Computed values

H_i near the a-SiO2/1L-MoS2 interface, on the a-SiO2 side, 5.1 Å from interface 2, bonds: 1 O at charge +1, 1 Si at charge -1
functional: HSE06+D3(BJ)
remark: one site in one model; its depth differs with its charge; this method missed its lab check
transition level above valence band of monolayer MoS2 (+1/-1): 1.90 eV
transition level below conduction band of monolayer MoS2 (+1/-1): 0.22 eV
transition level above valence band of amorphous SiO2 (+1/-1): 4.64 eV
transition level below conduction band of amorphous SiO2 (+1/-1): 2.83 eV

H_i near the a-Al2O3/1L-MoS2 interface, 0.1 Å from interface 2 on the monolayer MoS2 side, q = +1: bonded to 1 O, q = -1: bonded to 1 Al
functional: TASK
remark: one site in one model; one charge is only metastable; includes a wider rearrangement of the stack; its depth differs with its charge; the same calculation in HSE06 missed its lab check
transition level above valence band of monolayer MoS2 (+1/-1): 3.43 eV

Mo vacancy near the amorphous HfO2/monolayer MoS2 interface, depth 3.1 Å in the MoS2 monolayer from interface 2, 6 S neighbours
functional: HISS
remark: one site in one model; one charge is only metastable; the carrier is trapped on other atoms nearby; not converged with the cell's size; the same calculation in HSE06 missed its lab check
transition level above valence band of monolayer MoS2 (-2/-3): 2.18 eV